Calculated properties

elementary step NH3* + O* → NH2* + OH* on W(110) by harmonic transition-state theory on optB88-vdW//rev-vdW-DF2 (remark: the same calculation in rev-vdW-DF2 missed its lab check on barriers) => lg(k_rev/s⁻¹) at 300 °C, site-normalised, unit coverages 8.7
SiO2 on Si(110), O atom (bonded to 1 H at 0.99 Å and 2 Si at 1.74 to 1.88 Å; bonded to the added H; 1.0 Å into the amorphous SiO2 from the interface) at interstitial H (charge +1; 1.3 Å into the amorphous SiO2 from the interface) in a stack by PBEsol ΔSCF on HSE06 geometries (remark: atoms' shifts narrowly missed their lab check; one small model of the interface) => ΔBE (O 1s, same atom, with defect minus without) 2.86 eV, initial-state O 1s binding energy shift relative to the same atom in the defect-free structure 2.74 eV, O 1s chemical shift due to final-state effects, relative to the same atom in the defect-free system 0.12 eV
Cu/Cu(111), single adatom at a B-type step with alternating Cu and Ti edge atoms by r2SCAN+rVV10 (remark: this method missed its lab check on barriers; the slab's magnetism may be an artefact; the added element's arrangement is assumed) => Ea for hopping on the upper terrace 0.052 eV, Ea for hopping along the step foot 0.718 eV, step-down diffusion barrier via the hopping mechanism, relative to the upper-edge site 0.500 eV, Schwoebel barrier for hopping over the step edge (descent saddle less terrace saddle) 0.166 eV, step-descent barrier by exchange, from the upper step edge 0.058 eV, excess energy of the exchange-descent transition state over the terrace-diffusion transition state -0.276 eV
a regular Al-O bond near the interface of amorphous Al2O3 on amorphous SiO2, 0.6 Å into the amorphous Al2O3 from interface 1, total charge 0, reaction: Al-O + H2O → Al-OH + H-O by RPBE + transition-state theory with a kT/h prefactor (remark: one path at one site in one model; the bonds that change differ from those named; an end point may not be fully relaxed; more than one step, with one saddle converged; not checked against measurements) => log10(k_forward [s⁻¹]), ZPE included, at 125 °C 0.0, log10(k_forward [s⁻¹]), ZPE included, at 400 °C 5.5